[DFT-PBEsol] W at the Al site of the Σ11 (113) symmetric tilt grain boundary about [11̄0] in L1₂ Al₃Sc, 0.9 solute atoms per nm² (remark: not checked against measurements): ΔE_seg, most stable site, referenced to the like site in bulk Al₃Sc (negative for binding) = -0.11 eV